CaGeF6 in R-3m, rhombohedral by PBE0 → computed band gap 8.95 eV
SnSi5C6 in Pmm2, orthorhombic by r2SCAN → computed band gap 1.16 eV
Ba2CdWO6 in I4/m, tetragonal by HSE06 → computed band gap 4.71 eV
Na6OSI2 in Fm-3m by mBJ → computed band gap 4.19 eV